DFT results

[RPBE on r²SCAN+rVV10 geometries] Mo/o-Hf0.5Zr0.5O2/Mo stack in short circuit ((001)-oriented Pca2_1 film, (110)-oriented metal), 8 cation planes thick, ordered alloy, bcc Mo strained to fit the film, abrupt single-domain model, polarization counted from cubic fluorite, with 1/6 O removed for each outermost cation at its top interface, polarized toward the top interface (remark: not checked against measurements; includes any change in the interface's reconstruction): O extraction energy from the stoichiometric interface (μO from O2 at 0 K, no correction applied) = 3.54 eV per O removed
[LDA on r²SCAN+rVV10 geometries] short-circuited TiN(111)/Hf0.5Zr0.5O2(001)/TiN(111) capacitor with a polar Pca2_1 film and Ti-terminated electrodes, 8 cation planes thick, ordered alloy, rock-salt TiN strained to fit the film, abrupt single-domain model, polarization counted from cubic fluorite, with 1 O removed for each outermost cation at its top interface, polarized away from the top interface (remark: not checked against measurements; an energy is sensitive to spin; the film became distorted at an interface; the reference film became distorted at an interface; includes any change in the interface's reconstruction): O extraction energy from the stoichiometric interface (μO from O2 at 0 K, no correction applied) = 5.88 eV per O removed